Formula  Case  Functional  Remark  Average length of the stretching bonds [angstrom]
Ge(100)-(2×1), with one OH and one H on each dimer, and every OH on the same side of the row  band of the Ge-O stretch of OH bonded to Ge (one mode per cell) at the reacting site after the step O-H* + Hf(NMe2)4 → O-Hf(NMe2)3* + HNMe2, 1.3 nm² cell  DFT-PBEsol  the product may have lower forms  1.785